Calculated properties

1. (110) MgNiSnO₄ surface (Imma, #74), top layer half a layer of Mg, then NiSnO₄: r²SCAN+U surface energy 1.38 J/m²
2. (001) TaVO₄ surface (C2/m, #12), top layer 2 O, then VO: r²SCAN+U surface energy 0.89 J/m²
3. (110) YPd₂Bi surface (Fm3̄m, #225), top layer YPd₂Bi, then YPd₂Bi: r²SCAN surface energy 0.90 J/m²
4. (010) MgIn₂F₄ surface (C2/c, #15), top layer 2 In, then 2 F and MgF₂: r²SCAN surface energy 0.20 J/m²
5. (101) La₂CrN₄ surface (Pnma, #62), top layer 2 N, then La: r²SCAN surface energy 1.11 J/m²
6. RbAuUSe3 (Cmcm), (011) surface, ending in Au over Se: r²SCAN+rVV10 surface energy 0.59 J/m²
7. (110) Sc₂Rh₅GaB₂ surface (P4/mbm, #127), top layer half a layer of Ga, then ScRh₂: r²SCAN surface energy 2.14 J/m²
8. (103) LaScSi surface (I4/mmm, #139), top layer half a layer of Sc, then Si: r²SCAN surface energy 1.23 J/m²
9. B19 TiPd (Pmma), (001) surface, ending in Pd over Ti: r²SCAN surface energy 1.68 J/m²
10. (302̄) Tl₂PbGeS₄ surface (P2₁/c, #14), top layer S (out of TlPbGeS₃), then half a layer of TlS, Tl₀.₅Pb₀.₅Ge₀.₅S₀.₅ (out of TlPbGeS₃), Tl₀.₅Pb₀.₅Ge₀.₅S₂.₅ (out of TlPbGeS₃), half a layer of TlS, TlS, TlPbGeS₂ (out of TlPbGeS₃) and TlPbGeS₃: r²SCAN+rVV10 surface energy 0.37 J/m²
11. GeSbTe3 (R-3), (10-17) surface, ending in half a plane of Te over Te (out of SbTe), Ge, Sb (out of SbTe), Te, half a plane of Te and Te: r²SCAN+rVV10 surface energy 0.28 J/m²
12. (110) LaZn₂Al surface (Cmcm, #63), top layer La, then Al: r²SCAN surface energy 1.30 J/m²